Computed values

Crystal; Symmetry; Functional; Remark; Energy of formation [eV/atom]
ordered Ge3.5Si2.5C; R3m; LDA; doubtful: it includes the strain energy of another functional's geometry; 0.36
GaNbTa2N; Cmc2_1; PET-OMat-S (machine-learned potential); -; -0.67